DFT results

| formula | space group | case | method | a-axis lattice constant [Å] | unit-cell parameter b [Å] | cell parameter along the c axis [Å] | mean dopant-site bond length (CN = 4) [Å] | relative change in volume per atom [%] |
|---|---|---|---|---|---|---|---|---|
| ordered Ga<sub>0.6</sub>Al<sub>0.4</sub>As | Cm | phosphorus at the arsenic position (site 1 of 5), 1 in 15 | r2SCAN | 6.930 | 4.002 | 16.48 | 2.385 | -0.786 |